Calculated properties

Within HISS+SOC, the K2NaSbO4(100) surface (I-4) (9.2 Å film) is found to have a calculated E_g of 5.2 eV. Within HSE06, the SrHgPb(11-20) surface (P63mc) (7.5 Å film) is found to have a calculated E_g of 0.3 eV. A (100)-oriented film of MgAg2Cu (about 10 Å thick ({110} on the underlying tetragonal axes), with Pd for the outermost Ag) was studied in HSE12s+SOC, where its calculated E_g equals 0.0 eV. the V9W(010) surface (P21/m) (8.4 Å film) was studied in HSE06, where its calculated E_g equals 0.0 eV. Within HISS, the Sr2SiO4(010) surface (P21/m) (14.2 Å film) is found to have a calculated E_g of 5.8 eV. the GeO2(100) surface (Pnma) (4.8 Å film) was studied in HSE12, where its calculated E_g equals 5.0 eV. Measurements on bulk GeO2 (rutile, P42/mnm) find a band gap of 4.68 eV. Within PBEsol, the ScTiNi(10-10) surface (P-62m) (9.1 Å film) is found to have a calculated E_g of 0.0 eV. A (100)-oriented film of SrAu2Al2 (about 9 Å thick (on the ordered crystal's own axes), with In for the outermost Al) was studied in HISS+SOC, where its calculated E_g equals 0.0 eV. Within HSE06+D3(BJ), Be2H3BO5 (P1) is found to have a calculated E_g of 7.5 eV. The (100) surface of FrAuSe (Cmcm) (14.6 Å film) was studied in sX-LDA, where its calculated E_g equals 1.9 eV. A 2D sheet of W4MoS7Se3 (Cm) (2 layers) was studied in HSEsol+SOC, where its calculated E_g equals 1.7 eV. the ScNbN2(11-20) surface (P63/mmc) (7.6 Å film) was studied in mBEEF, where its calculated E_g equals 0.0 eV.